## reaction Rh(C2H4)2Cp(g) + 5/4 CH3CH2OH(g) → Rh(s) + 5/4 CH2CO(g) + 9/2 C2H4(g)
RPBE//rev-vdW-DF2 results
remark: this method missed its lab check, putting depositions too far uphill
electronic reaction energy: 2.08 eV
reaction free energy with each gas at 1 bar (200 °C): -1.02 eV
reaction free energy with each gas at 1 bar (300 °C): -1.59 eV
reaction free energy with each gas at 1 bar (400 °C): -2.16 eV

## reaction Ni(iPr-amd)2(g) + 2/3 Si3H8(g) → NiSi2(s) + 2 CH3CH(CH3)NCCH2(g) + 2 CH3CN(g) + C2H2(g) + 20/3 H2(g), iPr-amd: N,N'-diisopropylacetamidinate
optB88-vdW//rev-vdW-DF2 results
remark: this method missed its lab check, putting depositions too far uphill
electronic reaction energy: 7.27 eV
reaction free energy with each gas at 1 bar (200 °C): -0.96 eV
reaction free energy with each gas at 1 bar (300 °C): -2.38 eV
reaction free energy with each gas at 1 bar (400 °C): -3.80 eV

## reaction 5 Ni(EtCp)2(g) + 3 AlI3(g) → Ni5Al3(s) + 10 cyclo[C(CHCH3)CHCHCHCH](g) + 5 H2(g) + 9/2 I2(g)
rev-vdW-DF2 results
remark: this method missed its lab check, putting depositions too far uphill
electronic reaction energy: 10.84 eV
reaction free energy with each gas at 1 bar (200 °C): 1.78 eV
reaction free energy with each gas at 1 bar (300 °C): 0.21 eV
reaction free energy with each gas at 1 bar (400 °C): -1.38 eV

## reaction TaI5(g) + 7/3 [AlCl3]2(g) + 7 H2(g) → Al3Ta(s) + 5/3 AlI3(g) + 14 HCl(g)
optB88-vdW//rev-vdW-DF2 results
remark: this method missed its lab check, putting depositions too far uphill
electronic reaction energy: 15.85 eV
reaction free energy with each gas at 1 bar (200 °C): 11.91 eV
reaction free energy with each gas at 1 bar (300 °C): 11.11 eV
reaction free energy with each gas at 1 bar (400 °C): 10.32 eV

## reaction TaCp(CO)4(g) + 2 SiHCl3(g) + 9/2 H2(g) → TaSi2(s) + 5/2 C2H4(g) + 4 CO(g) + 6 HCl(g)
RPBE//rev-vdW-DF2 results
remark: this method missed its lab check, putting depositions too far uphill
electronic reaction energy: 5.86 eV
reaction free energy with each gas at 1 bar (200 °C): 2.17 eV
reaction free energy with each gas at 1 bar (300 °C): 1.38 eV
reaction free energy with each gas at 1 bar (400 °C): 0.62 eV

## reaction 5 RhF6(g) + 13 SiH3CH3(g) → Rh5Si3(s) + 10 SiF3CH3(g) + 39/2 H2(g) + 3 CH3(g)
r²SCAN+rVV10//rev-vdW-DF2 results
remark: this method missed its lab check, putting depositions too far uphill
electronic reaction energy: -80.78 eV
reaction free energy with each gas at 1 bar (200 °C): -89.32 eV
reaction free energy with each gas at 1 bar (300 °C): -90.93 eV
reaction free energy with each gas at 1 bar (400 °C): -92.57 eV

## overall reaction MoF6(g) + (3/2) CH3OH(g) = Mo(s) + (3/2) CO(g) + 6 HF(g)
optB88-vdW//rev-vdW-DF2 results
remark: this method missed its lab check, putting depositions too far uphill
electronic reaction energy: 4.10 eV
reaction free energy with each gas at 1 bar (200 °C): 0.46 eV
reaction free energy with each gas at 1 bar (300 °C): -0.24 eV
reaction free energy with each gas at 1 bar (400 °C): -0.93 eV

## reaction 1/2 IrAl(s) + Al(CH3)3(g) → 1/2 IrAl3(s) + 3/4 C(s) + 9/4 CH4(g)
RPBE//rev-vdW-DF2 results
remark: this method missed its lab check, putting depositions too far uphill
electronic reaction energy: -1.53 eV
reaction free energy with each gas at 1 bar (200 °C): -1.87 eV
reaction free energy with each gas at 1 bar (300 °C): -1.95 eV
reaction free energy with each gas at 1 bar (400 °C): -2.02 eV